First-principles data

According to r²SCAN, the (10-17) surface of Pt2CuSn4 (space group R-3m) has a workfunction of 4.43 eV.
According to r²SCAN, a ScPt$_{5}$Te$_{2}$(001) slab (space group No. 139) has a workfunction of 4.11 eV.
At the r²SCAN level, the (10-17) surface of Ta2MnCo3 (space group R-3m) shows a workfunction of 4.20 eV.
According to r²SCAN, a HfCoAs(112) slab (space group No. 62) (nonmagnetic calculation) has a workfunction of 4.20 eV.
According to r²SCAN, a Sc$_{3}$WRu$_{4}$(221) slab (space group No. 123) has a workfunction of 3.61 eV.
At the r²SCAN level, a PdSn$_{2}$(211) slab (space group No. 140) shows a workfunction of 4.39 eV.
According to r²SCAN, a Pd$_{2}$TaGa(221) slab (space group No. 225) has a workfunction of 4.66 eV.
At the r2SCAN+rVV10 level, a KTaW$_{2}$Te$_{3}$(10$\bar{1}$) slab (space group No. 11) shows a workfunction of 4.03 eV.
According to r²SCAN, the (11-22) surface of Mn4FeGe3 (space group P-31m) has a workfunction of 4.32 eV.
According to r²SCAN, a V$_{9}$Mn$_{8}$Fe$_{2}$(110) slab (space group No. 139) has a workfunction of 4.53 eV.
According to r²SCAN, the (115) surface of Pd5Au4Sn (space group P-4m2) has a workfunction of 5.04 eV.
At the r²SCAN level, a C1b MnCoSb(110) slab shows a workfunction of 4.31 eV.
According to r²SCAN, a Zr$_{5}$Al$_{13}$Ge$_{2}$(100) slab (space group No. 71) has a workfunction of 4.19 eV.
At the r²SCAN level, an Y$_{2}$PdPb$_{6}$(210) slab (space group No. 225) shows a workfunction of 3.87 eV.
According to r2SCAN+rVV10, an AcSi$_{2}$(112) slab (space group No. 131) has a workfunction of 3.46 eV.
According to r²SCAN, the (110) surface of Ti4As3 (space group I-43d) has a workfunction of 3.25 eV.
At the r²SCAN level, a vanadium diarsenide(213) slab (space group No. 140) shows a workfunction of 4.71 eV.
At the r2SCAN+rVV10 level, an Ag$_{3}$SbTe$_{4}$(111) slab (space group No. 12) shows a workfunction of 4.72 eV.
At the r²SCAN level, the (151) surface of RhPt6Ge (space group Cmcm) shows a workfunction of 5.28 eV.
At the r²SCAN level, a Ti$_{10}$O$_{19}$(010) slab (space group No. 12) shows a workfunction of 4.12 eV.
According to r²SCAN, a β-zirconium monosilicide(101) slab (space group No. 63) has a workfunction of 4.14 eV.
At the r2SCAN+rVV10 level, a CoZn$_{3}$(116) slab (space group No. 139) shows a workfunction of 4.48 eV.
According to r²SCAN, an YFe$_{3}$(01$\bar{1}$2) slab (space group No. 166) has a workfunction of 3.38 eV.
According to r²SCAN, the (11-20) surface of PdCu2Be3 (space group P-3m1) has a workfunction of 5.02 eV.